Computed values

hexagonal Nb<sub>3</sub>TiN<sub>4</sub> (space group P-6m2) | LDA | calculated VBM–CBM gap: 0.00 eV
rhombohedral Zn<sub>2</sub>SnGeO<sub>6</sub> (space group R3), +2.25% biaxial strain in the (0001) plane, other dimensions held | r2SCAN | directionally averaged hole effective mass (harmonic mean): 2.873 m₀ | strain energy per atom: 15.31 meV atom⁻¹ | mean in-plane stress (negative in compression): 10.04 GPa
monoclinic ScAlO<sub>3</sub> (space group C2/c) | rigid-ion Morse (force field) | relative total energy (R-3c phase taken as zero): -1.71 meV atom⁻¹
monoclinic Ga<sub>6</sub>N<sub>5</sub>P (space group Cm), +3% uniaxial strain along [010] | PBE | calculated VBM–CBM gap: 0.00 eV
sarcopside-type Ni<sub>3</sub>P<sub>2</sub>O<sub>8</sub>, +2% uniaxial strain along [010] | PBEsol (remark: doubtful) | electron band mass: 3.21 m₀
tetragonal HfWFe<sub>2</sub> (space group P4/mmm) | SevenNet-l3i5 (machine-learned potential) | lowest q = 0 optical phonon frequency ν<sub>opt</sub> (minus sign if imaginary): 63.91 cm^-1
orthorhombic ZnSiN<sub>2</sub>, -0.5% biaxial strain in the (001) plane | PBE+D3(BJ)+U | electron band mass: 0.34 m₀
monoclinic MnBiS<sub>3</sub> (space group C2/m) | rev-vdW-DF2 | electron band mass: 0.57 m₀
zinc blende ZnS | PBE | incompressibility: 70 GPa; vs experiment: bulk modulus = 78 GPa (cubic, polycrystal, 293 K)
tetragonal Pb<sub>2</sub>ZrSnO<sub>6</sub> (space group P4mm) | PBEsol (remark: doubtful: it includes the strain energy of another functional's geometry) | relative total energy (Pmm2 phase taken as zero): -6.21 meV atom⁻¹
orthorhombic PtNi<sub>2</sub>GeSi<sub>2</sub> (space group Pmm2), at 16 GPa | PBEsol | distance from silicon to the furthest atom in its first coordination sphere: 2.702 Å | dilatation ΔV/V: -7.453 %
hexagonal MnFeGe (space group P6<sub>3</sub>/mmc), -0.5% biaxial strain in the (0001) plane | CHGNet 0.3.0 (machine-learned potential) | atomic volume: 12.4 A^3/atom